formula & space group & case & method & remark & result \\
\hline
ScTi5N3 & No. 10 & - & r2SCAN & - & mass density 4.72 g cm⁻³; decomposition energy (negative if stable) 48 meV per atom; cohesive energy 6.06 eV/atom; total density of states (TDOS) at EF 0.48 per eV per atom \\
Hf6OsTe2 & No. 189 & - & r2SCAN & - & bulk modulus 135 GPa \\
Si3C4 & P42/mnm & - & HSE06 & - & net magnetization 0.00 μB per atom \\
cadmium metaarsenate & No. 162 & - & r2SCAN+rVV10 & - & electron effective mass m* 0.29 m_0 \\
LaNd2Ir6 & Imma & - & r2SCAN & - & atomic volume 18.8 Å³ per atom \\
NiAs-type palladium monoantimonide(10-11) slab & - & - & r2SCAN & - & work function Φ 4.71 eV \\
Pt2Nb7N6 & R3m & - & r2SCAN & - & formation energy -1.10 eV/atom \\
Pt3Ag & No. 166 & - & r2SCAN & - & decomposition energy (negative if stable) 32 meV per atom \\
Sc6Nb3C8(2-1-12) slab & No. 162 & - & r2SCAN & - & work function Φ 3.88 eV \\
NbRh4Ga3 & No. 11 & - & r2SCAN & - & formation energy -0.68 eV/atom \\
ZnIn8Al6SiP16(1 0 0) slab & No. 81 & another cut & r2SCAN+rVV10 & may be polar & surface energy γ 1.04 J m⁻² \\
CsTi24Ta6Ga9C18O6 & P-62m & - & r2SCAN & - & net magnetization 0.00 μB per atom \\
Fe4C13O12S4 & P-1 & - & G0W0@r2SCAN, before the exciton & - & calculated G₀W₀ quasiparticle gap (excitonic effects neglected) 4.22 eV \\
TaNi2Pt(1 0 0) slab & No. 31 & no spin & r2SCAN & - & surface energy γ 2.33 J m⁻² \\
Mg9Ni6Ga4O21 & No. 1 & - & HSE06 & the magnetic order is undecided & largest atomic magnetic moment 1.69 μB; volume magnetization μ0M 0.00 T; energy of the lowest non-ferromagnetic order relative to the ferromagnetic state -21 meV per magnetic atom \\
CsCuZrTe3 & No. 63 & - & r2SCAN & - & bulk modulus 27 GPa \\
Ni6Ga2O7 & No. 225 & - & r2SCAN & the magnetic order is undecided & largest atomic magnetic moment 1.36 μB; volume magnetization μ0M 0.00 T; spin polarization ratio at the Fermi energy (absolute value) 0.00 % \\
BaBeO2(01-12) slab & No. 167 & - & r2SCAN & - & surface energy γ 0.66 J m⁻² \\
Cu3Ir3S8 & No. 166 & - & r2SCAN & - & atomic volume 17.0 Å³ per atom \\
Li4Fe3CrO8 & No. 51 & - & r2SCAN+U & - & atomic volume 9.0 Å³ per atom \\
Li2MgCl4 & Cmmm & ion: Mg, by: vacancy, directions: 1 & r2SCAN+rVV10 (on a learned potential's structures, which DFT didn't relax again where its forces were small, with any size correction from that potential's own relaxations) & - & Mg vacancy migration barrier along the lowest-energy path 0.96 eV \\
CsAcTi2O6 & No. 221 & - & r2SCAN+rVV10 & - & net magnetization 0.00 μB per atom \\
HoCoGe2 & No. 63 & - & r2SCAN & - & formation energy -0.61 eV/atom \\
Ta2AuB & No. 63 & - & r2SCAN & - & atomic volume 14.3 Å³ per atom \\
In2AlN3 & Imm2 & - & r2SCAN & - & atomic volume 13.7 Å³ per atom \\
Ag2AlO2 & No. 164 & - & r2SCAN & - & formation energy -1.71 eV/atom \\
ScIn2(BO3)3 & No. 165 & - & HSE06 & - & calculated bandgap energy 5.40 eV \\
K2Li3MnO4 & P-1 & - & r2SCAN+U & - & mass density 2.72 g cm⁻³ \\
Pd3Pb3Bi4(1 5 1) slab & No. 63 & - & r2SCAN & - & surface energy γ 0.49 J m⁻² \\
BaIrSb2 & No. 63 & - & r2SCAN+rVV10 & - & formation energy -0.79 eV/atom \\
Zr8B5AsN4 & P63/mmc & - & r2SCAN & - & formation energy -1.38 eV/atom \\
Sc5BiSb4 & No. 194 & H interstitial (H(i)) & r2SCAN+rVV10 & - & single-atom hydrogen binding energy in the host -0.58 eV; partial atomic volume of a single added H atom 2.6 Å3; difference in total cell magnetic moment (with minus without one interstitial H atom) 0.00 μB \\